{"compound": "alpha-cristobalite SiO2 (101) surface, single silanol coverage 4.9 /nm²", "system": "reaction O-VOCl2* + H2O → O-VOCl(OH)* + HCl (co-reactant's ligand exchange; following O-H* + VOCl3 → O-VOCl2* + HCl; the grafted V is bonded to one O of the surface), periodic surface cell, 1.63 nm²", "method": "r²SCAN+rVV10", "zero-point correction to the activation barrier (from the adsorbed state) [eV]": -0.18, "zero-point correction to the transition-state energy (relative to the separated reactants) [eV]": -0.07, "zero-point correction to the adsorption energy before reaction [eV]": 0.11, "zero-point correction to the reaction energy (from the separated reactants to the separated products) [eV]": -0.05}
{"compound": "Si(001)-(2×1):H", "system": "reaction H* + H* → H2(g) (recombinative desorption; both atoms leave one Si atom) with both atoms from the first of two neighbouring top atoms that aren't dimerised (SiH-H and SiH-H), periodic surface cell, 2.36 nm²", "method": "r²SCAN+rVV10", "zero-point correction to the activation barrier [eV]": -0.11, "zero-point correction to the reaction energy (to the separated products) [eV]": -0.16}